DFT results

crystal	system	functional	remark	distance between the attacked Si and the leaving C [angstrom]	distance from the molecule-derived Br to the attacked Si site [angstrom]	Br–H distance (Br from the molecule, H the transferred atom) [angstrom]	interatomic distance between the departing C and the migrating H [angstrom]
hydrogenated amorphous silicon carbide (a-SiC:H, 42 at.% H, Si₄₀C₄₄H₆₀ cell)	reaction Si-C + HBr → Si-Br + H-C of one molecule with one Si-C bond, at one 1.88 Å bond picked for a low transition state, with the attacked Si bonded to 3 C and 1 Si, and the leaving C to 2 H and 2 Si at angles of 111°, 111° and 112° to the bond, with the molecule beside it, before it reacts	r²SCAN+rVV10	the glass is a bond-switching model	1.88	4.08	1.47	3.53